DFT results

r2SCAN run on ScHf3N4 in Pm-3m, neutral N vacancy (next to 4 Hf and 2 Sc), 32-atom cell finished: mean outward relaxation of the nearest neighbours around the defect = 0.051 angstrom, maximum change in position of a host atom = 0.061 angstrom
r2SCAN run on In2PSb in Pm, No. 6, neutral point defect In(P) (site 2 of 3), 24-atom simulation cell finished: mean outward relaxation of the nearest neighbours around the defect = 0.173 angstrom, maximum change in position of a host atom = 0.303 angstrom
r2SCAN run on AuBi2Cu3Sn2 in P3m1, No. 156, neutral point defect Au(Cu) (next to 1 Au, 1 Cu and 6 Sn), 32-atom simulation cell finished: mean outward relaxation of the nearest neighbours around the defect = 0.091 angstrom, maximum change in position of a host atom = 0.128 angstrom
r2SCAN run on InAl3P2As2 in Amm2, neutral As vacancy (next to 4 Al), 32-atom cell finished: mean outward relaxation of the nearest neighbours around the defect = -0.054 angstrom, maximum change in position of a host atom = 0.447 angstrom
r2SCAN run on Al3AsN2 in P3m1, No. 156, neutral point defect Vac(N) (site 3 of 4), 36-atom simulation cell finished: mean outward relaxation of the nearest neighbours around the defect = 0.035 angstrom, maximum change in position of a host atom = 0.232 angstrom
HSE06 run on Bi4O11V2 in P-1, No. 2, neutral point defect Va(O) (site 4 of 6), 34-atom simulation cell finished: mean outward relaxation of the nearest neighbours around the defect = -0.306 angstrom, maximum change in position of a host atom = 0.480 angstrom
r2SCAN run on Ga2Ru2Sc in P4/mbm, No. 127, neutral point defect Sc(Ga), 30-atom simulation cell (remark: doubtful: the cell's symmetry or starting geometry may have kept it from a lower structure) finished: mean outward relaxation of the nearest neighbours around the defect = 0.063 angstrom, maximum change in position of a host atom = 0.184 angstrom
r2SCAN run on F6GaPd in P-1, No. 2, neutral point defect Vac(F) (site 2 of 3), 32-atom simulation cell finished: mean outward relaxation of the nearest neighbours around the defect = 0.045 angstrom, maximum change in position of a host atom = 0.393 angstrom
r2SCAN run on AuCaLaSn in F-43m, No. 216, neutral point defect Au(La), 32-atom simulation cell finished: mean outward relaxation of the nearest neighbours around the defect = -0.276 angstrom, maximum change in position of a host atom = 0.339 angstrom
r2SCAN run on Ta6VFe in I4/mmm, neutral Ta-on-Fe antisite, 32-atom cell finished: mean outward relaxation of the nearest neighbours around the defect = 0.065 angstrom, maximum change in position of a host atom = 0.065 angstrom
r2SCAN run on AgIrScZr in F-43m, No. 216, neutral point defect Zr(Ag), 32-atom simulation cell finished: mean outward relaxation of the nearest neighbours around the defect = 0.012 angstrom, maximum change in position of a host atom = 0.048 angstrom
PBEsol run on Zr2CoNi3Si4 in P-4m2, neutral Ni vacancy (4-fold site), 40-atom cell finished: mean outward relaxation of the nearest neighbours around the defect = -0.245 angstrom, maximum change in position of a host atom = 0.247 angstrom
r2SCAN run on Cu2PdTi2Zn2 in R-3m, No. 166, neutral point defect Zn(Pd), 28-atom simulation cell finished: mean outward relaxation of the nearest neighbours around the defect = -0.004 angstrom, maximum change in position of a host atom = 0.019 angstrom
r2SCAN run on In6N2P3Sb in Pm, No. 6, neutral point defect Vac(N) (site 1 of 2), 24-atom simulation cell finished: mean outward relaxation of the nearest neighbours around the defect = -0.007 angstrom, maximum change in position of a host atom = 0.770 angstrom
r2SCAN run on potassium perrhenate in I41/a, No. 88, neutral point defect Vac(Re), 24-atom simulation cell finished: mean outward relaxation of the nearest neighbours around the defect = -0.440 angstrom, maximum change in position of a host atom = 1.216 angstrom
PBEsol run on InCr4NiSe8 in F-43m, neutral Se vacancy (next to 3 Cr and 1 Ni), 28-atom cell (remark: doubtful) finished: mean outward relaxation of the nearest neighbours around the defect = 0.231 angstrom, maximum change in position of a host atom = 0.616 angstrom
r2SCAN run on Ag8Cu in P-3m1, neutral Cu-on-Ag antisite (site 4 of 4), 36-atom cell finished: mean outward relaxation of the nearest neighbours around the defect = -0.034 angstrom, maximum change in position of a host atom = 0.087 angstrom
HSE06 run on Cd5HgSe3Te3 in P3m1, No. 156, neutral point defect Vac(Se) (site 2 of 3), 36-atom simulation cell finished: mean outward relaxation of the nearest neighbours around the defect = -0.312 angstrom, maximum change in position of a host atom = 0.977 angstrom
r2SCAN run on Heusler Au2InZr in Fm-3m, No. 225, neutral point defect Zr(In), 32-atom simulation cell finished: mean outward relaxation of the nearest neighbours around the defect = -0.109 angstrom, maximum change in position of a host atom = 0.120 angstrom
PBEsol run on Cr2W in Fd-3m, No. 227, neutral point defect Vac(Cr), 24-atom simulation cell finished: mean outward relaxation of the nearest neighbours around the defect = -0.128 angstrom, maximum change in position of a host atom = 0.133 angstrom
r2SCAN run on Al5PSb4 in Imm2, No. 44, neutral point defect Sb(P), 70-atom simulation cell finished: mean outward relaxation of the nearest neighbours around the defect = 0.221 angstrom, maximum change in position of a host atom = 0.225 angstrom
r2SCAN run on Ag12GaSn3 in P4/mmm, No. 123, neutral point defect Vac(Ag) (site 1 of 5), 32-atom simulation cell finished: mean outward relaxation of the nearest neighbours around the defect = -0.064 angstrom, maximum change in position of a host atom = 0.103 angstrom
PBEsol run on SbTeU in P4/nmm, No. 129, neutral point defect Vac(U), 24-atom simulation cell finished: mean outward relaxation of the nearest neighbours around the defect = -0.025 angstrom, maximum change in position of a host atom = 0.046 angstrom
r2SCAN+D3(BJ) run on AuInTe2 in Pbcn, No. 60, neutral point defect Vac(Te), 32-atom simulation cell finished: mean outward relaxation of the nearest neighbours around the defect = -0.545 angstrom, maximum change in position of a host atom = 0.993 angstrom